Simulation summary

crystal & system & functional & remark & segregation energy from a substitutional site in bulk Rh (negative if bound) [eV] \\
\hline
tungsten impurity at the CSL Σ5 (210)[001] symmetric tilt boundary in fcc rhodium & substituting for Rh 3.7 Å from the boundary plane, one solute atom per 0.81 nm² & r2SCAN meta-GGA & this method missed its lab check & 0.11 \\